DFT results

formula  symmetry  system  theory  result
AuGaSe2  P42/m  electrons  HSE06+SOC  300 K Seebeck coefficient when doped to 1e+18 carriers per cubic centimeter -458 uV/K; 300 K Seebeck coefficient when doped to 1e+19 carriers per cubic centimeter -266 uV/K; 300 K Seebeck coefficient when doped to 1e+20 carriers per cubic centimeter -116 uV/K; 300 K Seebeck coefficient when doped to 1e+21 carriers per cubic centimeter -41 uV/K
YHfPd4Al2  P-6m2  -  PBEsol+SOC  SC gap 0.018 meV; London length λ_L 50 nm; superconducting coherence length 4200 nm; phonon-enhanced Sommerfeld coefficient 15 mJ/(K² mol of formula units); N(E_F) for both spins 0.59 per eV per atom; free-carrier plasma frequency 4.6 eV